PBEsol predicts that MoSn$_{6}$W$_{2}$ in C222 (remark: doubtful: it includes the strain energy of another functional's geometry) has an enthalpy of mixing ΔH$_{mix}$ from the P6222 end members MoSn$_{2}$ and WSn$_{2}$ of -2.818 meV/atom.

r²SCAN predicts that Mo2WSn6 in C222 has an enthalpy of mixing ΔH$_{mix}$ from the P6222 end members MoSn$_{2}$ and WSn$_{2}$ of -2.926 meV/atom.